Simulation summary

Task: estimate the LAK on r2SCAN geometries result for an O atom (bonded to 1 In, 1 Ga and 2 Zn; 3.18 Å from the defect) at an O vacancy (charge +2; the missing O was bonded to 1 Ga and 2 Zn; nearest metals Zn at 2.0 Å, Zn at 2.0 Å, Ga at 2.6 Å, Ga at 2.9 Å and In at 3.7 Å) in amorphous InGaZnO4 (a-InGaZnO4) (remark: such values missed their lab check; a learned potential made the glass; includes a lasting rearrangement of the glass).
Answer: quadrupole coupling C_Q of ¹⁷O -3.04 MHz